W diffusion along the Σ9 (221)[1-10] symmetric tilt grain boundary in fcc Ir by DFT (r2SCAN) (remark: this method missed its lab check) => migration energy of the W–vacancy pair on Ir sites along [1-10] 2.19 eV, migration energy of the W–vacancy pair on Ir sites along [11-4] 2.30 eV, W interstitial/interstitialcy migration energy, [1-10] direction 1.68 eV, W interstitial/interstitialcy migration energy, [11-4] direction 2.16 eV